{"formula": "clean Rh(111) surface", "case": "O atom (bonded to C, and to Rh of the surface; one of 3 alike) of intact adsorbed dicobalt hexacarbonyl tert-butylacetylene, adsorption density 1.01 nm⁻²", "xc": "RPBE ΔSCF on r2SCAN+rVV10 geometries", "remark": "not checked against measurements; at best metastable, as a reacted form is lower", "core-level O 1s binding-energy shift (relative to O bonded to C in gaseous CCTBA, after adding the adsorbate-free surface's work function) [eV]": -3.52}
{"formula": "the gas-phase reaction Hf(CH3O)(MeCp)2(CH3) + Si(NH2)4 → Hf(NHSi(NH2)3)(MeCp)2(CH3) + CH3OH", "case": "second reactant: a molecular model of an amino group; surface modeled: silicon nitride", "xc": "transition-state theory with Eckart tunneling on PW6B95-D3(BJ)//ωB97X-D3(BJ)", "remark": "not checked against measurements", "common logarithm of the high-pressure limiting rate coefficient in cm³ molecule⁻¹ s⁻¹ at 100 °C": -25.3, "common logarithm of the high-pressure limiting rate coefficient in cm³ molecule⁻¹ s⁻¹ at 200 °C": -23.4, "common logarithm of the high-pressure limiting rate coefficient in cm³ molecule⁻¹ s⁻¹ at 300 °C": -22.2, "common logarithm of the high-pressure limiting rate coefficient in cm³ molecule⁻¹ s⁻¹ at 400 °C": -21.4}
{"formula": "gas-phase reaction TaF5(NCMe) → TaF5 + MeCN", "case": "NCMe: acetonitrile", "xc": "PBE0-D3(BJ)", "remark": "not checked against measurements", "reaction enthalpy for bond cleavage at 298 K [kJ mol⁻¹]": 86.5, "entropy of reaction at 298 K and 1 bar [J/(mol K)]": 145}
{"formula": "gaseous CHI2", "case": "name: diiodomethyl radical", "xc": "binary-encounter-Bethe (BEB) theory on Hartree-Fock orbitals with an ωB97M-V threshold", "remark": "not checked against measurements", "total electron impact ionisation cross-section at 50 eV [Å²]": 12.5, "total electron impact ionisation cross-section at 70 eV [Å²]": 12.4, "total electron impact ionisation cross-section at 100 eV [Å²]": 11.4, "total electron impact ionisation cross-section at 200 eV [Å²]": 8.35, "total electron impact ionisation cross-section at 500 eV [Å²]": 4.61, "total electron impact ionisation cross-section at 1000 eV [Å²]": 2.72}
{"formula": "bare RuAl(110)", "case": "surface Al atom (bonded to 6 Ru and 3 Al, and to F and C of the adsorbate; 0.1 Å above the adsorbate-free surface's top heavy atom) beside reacted CF (split into C (on Al and Ru) and F (on Al and Ru)), coverage 1.00 per nm²", "xc": "RPBE ΔSCF on r2SCAN+rVV10 geometries", "remark": "its lab check passed, but had no case like this; its calibration, in a metal, may not carry over; other products may be lower", "E_B(Al 2p3/2) (E_F = 0, calibrated to one experimental line) [eV]": 72.83}
{"formula": "a-SiO2 with a surface OH coverage of 4.1 per nm²", "case": "tetrakis(tert-butoxo)hafnium adsorbed on a full inhibitor layer of acetic acid (bound by AcOH + OH* → C2H3O2* + H2O; 3.4 per nm²), less one molecule per cell,, in-plane cell area 1.45 nm²", "xc": "r2SCAN+rVV10", "remark": "one patch of a glass that a learned potential made; the slab has a lower form", "nearest-neighbor distance from the molecule's Hf to inhibitor O [angstrom]": 2.41, "h(Hf) of the precursor above the uppermost heavy atom of the unperturbed layer [angstrom]": 1.0, "net Bader charge of the adsorbed molecule [e]": 0.04}
{"formula": "a-InGaZnO4 obtained at a quenching rate of 270 K ps⁻¹", "case": "O atom (bonded to 2 In and 1 Zn at 1.92 to 2.09 Å), quenched, defect-free, sample ID 5", "xc": "LAK on r2SCAN geometries", "remark": "such values missed their lab check; a learned potential made the glass", "electric quadrupole coupling constant C_Q of the O-17 nucleus [MHz]": 4.87}
{"formula": "CuAl", "sg": "C2/m", "case": "randomly placed Cu atoms on Al sites, 12.0 per 100 lattice sites, or 24% of the Al sites, atoms at rest, averaged over directions", "xc": "LDA + Kubo-Greenwood on PBEsol geometries", "remark": "not checked against measurements; a cell changed shape, which a film might not allow", "electrical resistivity in the T → 0 limit [micro-ohm cm]": 21.3, "ρ_res/c (c = defect concentration) [μΩ cm per % of sites]": 1.8}
{"formula": "cubic indium sesquioxide", "case": "arsenic dopant on an indium site (As_{In}), Wyckoff site 8a, coordination number 6 with O ligands, mean distance 2.18 Å, each chemical potential equal to the energy per atom of the pure element", "xc": "r2SCAN with HSE06 band edges", "remark": "a lower state may be missing; not checked against measurements", "defect formation energy with E_F halfway between the VBM and CBM [eV]": 0.18, "favoured charge state with the Fermi energy at the middle of the band gap [e]": 2}
{"formula": "a-InGaZnO (In:Ga:Zn = 1:1:4)", "case": "O atom (bonded to 1 In and 3 Zn at 1.98 to 2.05 Å), quenched, defect-free, sample ID 3", "xc": "r2SCAN with semicore states", "remark": "such values missed their lab check; a learned potential made the glass", "electric quadrupole coupling constant C_Q of the O-17 nucleus [MHz]": 1.95}
{"formula": "a-Al2O3 with a surface OH coverage of 7.2 per nm²", "case": "reaction [C4H12NSi]* + Mo(MeCp)(CO)2(NO) → [C4H12NSi]Mo(MeCp)(CO)(NO)* + CO (Mo(MeCp)(CO)2(NO) = dicarbonyl(methylcyclopentadienyl)(nitrosyl)molybdenum) at a full inhibitor layer of bis(dimethylamino)dimethylsilane (bound by SiMe2(NMe2)2 + H* → SiC4H12N* + C2H7N; 1.8 per nm²), less one molecule per cell,, in-plane cell area 1.11 nm²", "xc": "rev-vdW-DF2//r2SCAN+rVV10", "remark": "not checked against measurements; an unconfirmed saddle; one patch of a glass that a learned potential made; the slab has a lower form", "transition-state energy relative to the separated reactants [eV]": 1.20, "surface reaction barrier starting from the adsorbed state [eV]": 2.08}
{"formula": "Sb single atom + V_S(top) in free-standing 1H-WS2 monolayer", "case": "at the transition state for crossing the sheet", "xc": "r2SCAN+rVV10", "z coordinate relative to the sheet's mid-plane [angstrom]": -0.86, "q_Bader(Sb) [e]": 0.34, "local magnetic moment on the Sb atom from Hirshfeld partitioning [μB]": 0.03, "N↑ − N↓ [μB]": 1, "d_min(Sb–S) [angstrom]": 2.29, "d_min(Sb–W) [angstrom]": 2.57}